First-principles data

Q: What does LDA (VWN) give for cubic STO (remark: doubtful: it includes the strain energy of another functional's geometry)?
A: The relative energy E_rel (reference: P63/mmc structure) is -54.82 meV atom⁻¹.

Task: estimate the LDA result for KLaZr2O6 [I-42m] (at 4.5 GPa).
Answer: volume change -2.409 %

Task: estimate the PET-MAD-S 1.6+D3(BJ) (machine-learned potential) result for In4TeSe2S [R3m].
Answer: mean atomic volume 29.9 Å³ per atom

Task: estimate the PBE+U result for FeNiSiO4 [Pnma, #62].
Answer: mean atomic volume 11.0 Å³ per atom